Calculated properties

| Formula | Space group | Theory | Volume [Å³ per atom] |
|---|---|---|---|
| monoclinic Tl2Y2PaSe6 | C2/m, No. 12 | r2SCAN+rVV10 | 31.2 |
| tetragonal YMn3Pd12 | P4/mmm, No. 123 | r2SCAN meta-GGA | 15.4 |
| CsAuP | Cmce | r2SCAN+rVV10 | 30.1 |
| hexagonal LaRh3Si2 | P6/mmm, No. 191 | r2SCAN meta-GGA | 16.6 |
| tetragonal BaRuSnP | P4/nmm, No. 129 | r2SCAN+rVV10 | 25.2 |
| orthorhombic Cs2BeSnTe4 | Fddd, No. 70 | r2SCAN+rVV10 | 40.4 |
| BaSrCa2Pt | P4/mmm | r2SCAN meta-GGA | 41.4 |
| orthorhombic CaMgNp2O8 | Cmmm, No. 65 | r2SCAN+U | 13.4 |
| monoclinic lithium yttrium iodide | C2, No. 5 | r2SCAN+rVV10 | 32.9 |
| ZrW2Mn9 | R-3m | r2SCAN meta-GGA | 13.9 |
| triclinic C22H22Ag2N8O6S2 | P-1, No. 2 | r2SCAN+rVV10 | 10.0 |
| monoclinic Ca3NBr3 | P2_1/m, No. 11 | r2SCAN+rVV10 | 24.3 |